| formula | case | method | remark | E$_{mix}$ (reference: MnP$_2$SnS$_6$ and MnP$_2$SnSe$_6$ sheets of the same type) [meV per atom] |
|---|---|---|---|---|
| MnP$_2$SnSe$_5$S | freestanding sheet | r2SCAN | doubtful: it includes the strain energy of another functional's geometry | 1.435 |